According to GGA-PBEsol, In2Al2BAs2P3 (space group Cm) has an excess enthalpy over a mechanical mixture of Cm In₂Al₂BP₅ and Cm In₂Al₂BAs₅ of -13.80 meV atom⁻¹.

According to r²SCAN, In₂Al₂BAs₃P₂ (space group Cm, no. 8) has an excess enthalpy over a mechanical mixture of Cm In₂Al₂BP₅ and Cm In₂Al₂BAs₅ of 15.01 meV atom⁻¹.